DFT results

[r²SCAN+rVV10] amorphous Al2O3 with 7.2 OH per nm², S atom (bonded to H and C, and to Al of the surface) of intact adsorbed MeSH, coverage 0.90 per nm² (remark: one small patch, and a learned potential made the glass; the surface is metastable, as it has a lower form): S–H bond length = 1.34 Å, S–C bond length = 1.82 Å, adsorbate–substrate bond distance d(S–Al) = 2.56 Å, height relative to the topmost heavy atom of the surface before adsorption = 0.4 Å
[r²SCAN+rVV10] (2×2)-O_hcp/Ru(0001) at θ_O = 0.25, S atom (bonded to 2 H, and to Ru of the surface) of intact adsorbed H2S, coverage 0.99 × 10¹⁴ cm⁻²: S–H bond length = 1.36 Å, adsorbate–substrate bond distance d(S–Ru) = 2.39 Å, height relative to the topmost heavy atom of the surface before adsorption = 1.2 Å